Computed values

crystal; symmetry; system; functional; lattice parameter a [angstrom]; b [angstrom]; c lattice constant [angstrom]; mean dopant-site bond length (CN = 6) [angstrom]; relative change in volume per atom [%]
HfZr3N2; Amm2; O at the N position (O_N) (next to 1 Hf and 5 Zr), substitution level 1/8; r²SCAN; 3.286; 7.656; 7.595; 2.280; -0.134